Q: What does r2SCAN+rVV10 give for C5H8O3S2 [P21/c]?
A: The enthalpy of formation is -0.4 eV per atom.

Q: What does r²SCAN give for the 119Sn Mössbauer effect in Sn5Ni6Y3 [Immm]?
A: The mean IS (vs. CaSnO3 or SnO2) is 1.67 mm/s.